Calculated properties

| formula | case | functional | remark | result |
|---|---|---|---|---|
| 2H-stacked MoS2 (P63/mmc) in which carbon substitutes for 2.08% of the sulfur atoms (impurity density 7.7×10²⁰ cm⁻³) | non-SOC calculation, bulk layered phase, ordered array of charge-neutral dopants, undoped lattice constants from r2SCAN+rVV10 | TASK on r2SCAN+rVV10 geometries | not checked against measurements | change in energy on doping of the lowest level arising from the conduction band edge splitting 0.041 eV; spectral weight of the lowest level formed by splitting of the conduction band edge E_c 81 %; E(2nd-lowest split CBM level, doped) − E_CBM(undoped) 0.273 eV; spectral weight carried by the second-lowest level arising from the conduction-band-edge splitting 8 % |
| the reaction H2O2* → 2 OH* on Ir(111) precovered with 9.7 O per nm² | 1.03 nm² cell | RPBE//rev-vdW-DF2 | a structure isn't fully relaxed; the layer rearranges into a higher form than its reference, and a lower one may exist; the search may have missed a lower arrangement of the layer | difference in gas-referenced transition-state energy between the covered and clean surfaces (covered − clean) 0.51 eV |
| La2Si2O7 in non-crystalline form | reaction La-O + H2 → La-H + H-O of one molecule with one La-O bond, breaking one 2.36 Å bond picked so that both TS and product lie low in energy, where the target La has 7 bonds to O and the outgoing O has 3 to La, the breaking one meeting the others at 109° and 110° | r2SCAN on r2SCAN+rVV10 geometries | barely checked against measurements; a learned potential made the glass; probably about 0.2 eV too low, to judge by coupled cluster on molecules; the search is unsure in glasses with a metal; the attacked bond doesn't fully break | relative TS energy ΔE_TS (w.r.t. the gas-phase reactant and guest-free glass) 0.47 eV |
| Hf-O bond breaking by H2O2(aq), without O-O scission, in HfO2 modeled as a Hf(OH)F2-OHf(OH)3 cluster | 3 additional explicit water molecules, 1 M etchant, pathway in which the metal first binds the incoming group | ωB97M-V/SMD//B3LYP-D4 | this method missed its lab check; includes the metal's uptake of water; the metal may hold too few waters; forms with a further bridge, which can be much lower, were left out | relative electronic energy of the product complex (separated reactants set to zero) -158.4 kJ mol⁻¹ |
| β-Ga2O3 (C2/m) with substitutional Pb_Ga at a concentration of 3.2×10²¹ cm⁻³ (8.33% of Ga sites) | periodic supercell, dopant charge state q = 0, site next to 6 O, undoped r2SCAN cell parameters, site point group m, SOC not included | HSE06 on r2SCAN geometries | not checked against measurements | calculated average position of the spin-majority impurity-derived gap band with respect to the valence band top 2.65 eV; calculated minimum energy E_min of the impurity-derived majority-spin gap states (vs. VBM) 2.04 eV; calculated energy from the top of the valence band to the top of the majority-spin impurity band within the bandgap 2.83 eV; fractional occupancy f of the majority-spin impurity band within the gap 100 %; dopant (Pb) contribution to the spin-majority defect band in the gap 41 %; contribution from the neighbours of Pb to the impurity band in the band gap (majority spin) 48 % |
| monoclinic ZrO2 | C on the O site neighboring Ta on the Zr site, ground-state structure at each charge state q | r²SCAN | not checked against measurements | relaxation volume in charge state -1 with the Fermi level at the valence band maximum 2.9 Å3; relaxation volume for q = -1, E_F at the CBM 2.8 Å3; sensitivity of the defect formation energy to biaxial tensile strain in the (001) plane, charge state -1, electron chemical potential at the VBM -9 meV/%; formation energy change per unit tensile strain under [100] uniaxial stress, q = -1, E_F at the valence band maximum -54 meV/% |
| am-Ga2O3 | Ga atom (bonded to 5 O; 3.25 Å from the defect) at interstitial H (charge +1; as a hydroxyl; nearest metals Ga at 2.5 Å, Ga at 2.5 Å, Ga at 2.8 Å, Ga at 2.9 Å and Ga at 3.2 Å) | HSE06 on r2SCAN geometries | such values missed their lab check; a learned potential made the glass; includes a lasting rearrangement of the glass | gallium-71 quadrupolar coupling C_Q -9.5 MHz |
| InGaZnO4 quenched into the amorphous state at 3 K ps⁻¹ | O atom (neighbours Zn at 1.96 Å (which has 4 O), Zn at 2.02 Å (4 O), Zn at 2.09 Å (4 O), In at 2.20 Å (6 O)), quenched, defect-free, sample ID 7, 1 eV broadening applied, energy calibrant: measured ZnO peak | LAK with a full core hole on r2SCAN geometries | not checked against measurements; a learned potential made the glass | peak absorption cross section at the oxygen K edge (1st peak out of 2) 1.43 Mb; peak absorption cross section at the oxygen K edge (2nd peak out of 2) 0.77 Mb |
| gaseous Mg(tBu)2 | name: bis(tert-butyl)magnesium | binary-encounter-Bethe (BEB) theory on Hartree-Fock orbitals with an ωB97M-V threshold | not checked against measurements | total electron ionization cross section at 8 eV 0.200 Å²; total electron ionization cross section at 10 eV 0.910 Å²; total electron ionization cross section at 12 eV 1.79 Å²; total electron ionization cross section at 15 eV 4.15 Å²; total electron ionization cross section at 20 eV 9.79 Å²; total electron ionization cross section at 30 eV 17.8 Å² |
| S substituting for Sc at the coincidence interface of Al3Sc(111) with N-terminated wurtzite AlN(000-1) | one solute atom per 1.16 nm², matched at 4:13 surface cells, rotated by 13.9°, AlN strained by 3.2% and 3.2% | PBEsol | the same calculation in r2SCAN missed its lab check; an idealized interface, with no sites tried inside the AlN; the conductor would break within itself first; the fracture surfaces are metastable; includes a transfer of charge that parted faces wouldn't have | Rice-Wang change in work of separation per solute atom, solute on the AlN fracture surface (negative if embrittling) -0.67 eV |
| an extra Ti atom in amorphous HfO2 | charge +4, mean over cells | r²SCAN | not checked against measurements; a learned potential made the glass; a saddle is unconfirmed; a lower path may be missing; may be too low, as a lower state was found | barrier for 10 Å migration out of its deepest site 3.86 eV |
| a Si vacancy near the interface of Si3N4 on Si(001) | 3.8 Å into the Si from interface 1 | HSE06 | one site in one model; the defect moves or rebonds away from this site; includes a wider rearrangement of the stack; the carrier is trapped on other atoms nearby; this method missed its lab check | +2/0 CTL with respect to the VBM of Si 0.11 eV |